At the PBEsol level, La-doped polar orthorhombic ZrO2 (Pca2₁) with La on 6.25% of cation sites and charge-compensating vacancies on 1.56% of O sites (one Zr30La2O63 quasi-random supercell as a single-domain (111) film, equibiaxial strain of -1%, Voigt axes set with 1 on the long axis and 3 on the polarization vector counted from the fluorite structure) (remark: not checked against measurements) shows a piezoelectric constant d33,f of a clamped film (along its normal) of -4.56 pm/V.
According to r2SCAN-D4/SMD//B3LYP-D4 with no outer waters, the aqueous conversion of [Cu(C4H3O6)(H2O)3]⁻ (square pyramidal, doublet, ligand bound by 1 alcohol O and 1 carboxyl O, protonated at alcohol O) to [Cu(C4H4O6)(OH)(H2O)]⁻ (square pyramidal, doublet, ligand bound by 1 alcohol OH and 2 carboxyl O, protonated at alcohol O and coordinated alcohol O) (balanced by liquid water; ligand, in any protonation state: L-tartrate) (remark: not checked against measurements) has a standard Gibbs energy change at 25 °C of 2.1 kJ/mol.
According to rev-vdW-DF2, the reaction CH3C(C)CC(CH2)CH2* + O* → CH3C(C)CC(CH)CH2* + OH* on Ru(10-15) has a C-H distance in the transition state (breaking bond) of 1.44 Å, a H-O distance in the transition state (forming bond) of 1.36 Å, a magnitude of the transition state's imaginary frequency (rigid slab) of 1656 cm-1, a net Bader charge on the adsorbate in the transition state of -1.83 e and a zero-point correction to the forward barrier of -0.15 eV.
At the rev-vdW-DF2//r2SCAN+rVV10 level, tricarbonyl(trimethylenemethane)ruthenium adsorbed on a full inhibitor layer of acetylacetone (enol) (bound by Hacac + OH* → C5H7O2* + H2O; 3.1 per nm²) on amorphous Ta2O5 with 4.7 OH per nm² (1.27 nm² cell) (remark: not checked against measurements; one patch of a glass that a learned potential made; the slab has a lower form) shows a molecular adsorption energy (negative if bound) of -0.63 eV.
At the DD-RSH-CAM level, interstitial Au in 2H-WS2 (space group P63/mmc) (remark: a lower state may be missing; spin-orbit coupling matters here, and is left out; less sure for a partly filled d or f shell; a charge may not be stable; this method missed its lab check) shows a transition level above valence band (+1/0) of 1.23 eV, a transition level below conduction band (+1/0) of 0.39 eV, a transition level above valence band (0/-1) of 1.35 eV and a transition level below conduction band (0/-1) of 0.27 eV.
According to CCSD(T)//ωB97X-D3(BJ), the gas-phase EI fragmentation pathway Mo(CO)2(NH3) + e⁻ → [Mo(CO)2]⁺ + NH3 + 2e⁻ (remark: not checked against measurements; some of this molecule's thresholds have a large triples correction; a ground state's spin is unsure) has a thermochemical threshold energy at 0 K of 8.19 eV.
According to r2SCAN, an O atom (bonded to 2 Ga and 1 Zn; 3.80 Å from the defect) at interstitial H (charge -1; as a hydroxyl; nearest metals Ga at 2.3 Å, Zn at 2.6 Å, Ga at 2.7 Å, Zn at 2.9 Å and Zn at 3.3 Å) in amorphous In-Ga-Zn oxide (In:Ga:Zn = 1:3:2) (remark: such values missed their lab check; a learned potential made the glass; metals trap two of the electrons, and in HSE06 such forms are almost never as stable as charge +1) has a quadrupole coupling C_Q of ¹⁷O of 4.54 MHz and a field-gradient asymmetry η of 0.60.
According to ωB97M-V/C-PCM//B3LYP-D4, the reaction NH2OH + Si(NH2)3(N(SiH3)2) → Si(NH2)3(ONH2) + SiH3(NHSiH3) in aqueous solution (1 molar in pure water, molecules treated as undissociated, explicit solvent omitted) (remark: checked against only a few measurements) has a Gibbs energy of reaction at 25 °C of -28.0 kJ/mol.
According to B3LYP-D4/C-PCM, the second intermediate in the aqueous cleavage of the Si-N bond of Si(NH2)2F-NHSiH3 (a cluster model of silicon nitride) by acid hydrolysis with H3O⁺ (3 further explicit waters, etchant at 1 mol/L, associative path; at this point: adduct) has a Si-N distance (bond to the leaving group) of 1.728 Å, a Si-O distance (new bond) of 1.691 Å and an angle between the new bond and the bond to the leaving group of 119 degrees.
At the r2SCAN-D4//ωB97X-D3(BJ) level, the electron-induced heterolytic cleavage Ni(O)H → NiH⁺ + O⁻ in the gas phase (remark: not checked against measurements; a ground state's spin is unsure) shows a thermochemical threshold energy at 0 K of 10.58 eV.
According to DD-PBE0 on HSE06 geometries, interstitial N in wurtzite aluminum nitride (charge +2, spin 1/2, about C1 symmetry, nucleus: N with 1 N at 1.19 Å and 1 Al at 1.93 Å, part of the defect and with the most spin) has an isotropic ¹⁴N hyperfine coupling a of 20.0 MHz, an axial ¹⁴N hyperfine coupling b (A∥ = a + 2b) of 32.3 MHz, a quadrupole coupling eQVzz/h of ¹⁴N of 4.42 MHz and a net spin on the atom (in its Voronoi cell) of 0.571 electrons.
According to r2SCAN-D4//ωB97X-D3(BJ), the gas-phase dissociative ionization e⁻ + Ge(OEt)3 → Ge(OEt)2⁺ (rearranged) + OEt + 2 e⁻ (remark: not checked against measurements; a structure keeps a stray imaginary mode) has a thermochemical threshold energy at 0 K of 9.92 eV.
At the ωB97M-V//ωB97X-D3(BJ) level, the gas-phase oxidative addition Pt(CH3)2 + HCl → PtH(CH3)2Cl (remark: this method missed its lab check on transition metals' reaction enthalpies) shows a reaction enthalpy at 298 K of -93.9 kJ/mol, a Gibbs energy of reaction at 100 °C and 1 bar of -44.2 kJ/mol, a Gibbs energy of reaction at 200 °C and 1 bar of -30.5 kJ/mol, a Gibbs energy of reaction at 300 °C and 1 bar of -16.7 kJ/mol and a Gibbs energy of reaction at 400 °C and 1 bar of -2.9 kJ/mol.
According to r2SCAN+rVV10, the reaction Cu* + Hacnac(g) → Cu vacancy holding 1 H + Cu(acnac)(g) (acnac = 4-iminopent-2-en-2-olate) at a top Cu atom (originally bonded to 1 O) on clean Cu2O(111) surface (lateral cell area of 1.24 nm²) (remark: this method missed its lab check on which materials etch; its electronic state is in doubt) has an overall reaction energy per atom removed of 1.60 eV.
At the PBEsol level, the band of the C-C stretch of CH bonded to two C and Hf (mixed with the bend of CH bonded to two C and Hf; the 2nd highest in wavenumber of 4 such; 2 modes per cell) at the reacting site after the step O-H* + Hf(MeCp)2Me(OMe) → O-Hf(MeCp)2(OMe)* + CH4 on hydroxyl-terminated α-Al2O3(0001) (15.3 μ-OH/nm²) (lateral cell size 1.4 nm²) (remark: not checked against measurements; the product may have lower forms; rough, from few k-points) shows an infrared intensity (per cell, summed over both in-plane directions) of 5.8 km/mol.
According to LAK on r2SCAN geometries, 3C-SiC (F-43m) with As on 1.56% of the Si sites (7.6×10²⁰ cm⁻³) (periodic array of neutral dopants, at the undoped r2SCAN lattice, no spin-orbit coupling) (remark: the same calculation in HSE06 missed its lab check) has a Fermi level above the valence band edge of 2.511 eV, an optical effective mass of the electrons of 0.353 m_e and a unscreened plasma energy of 1.72 eV.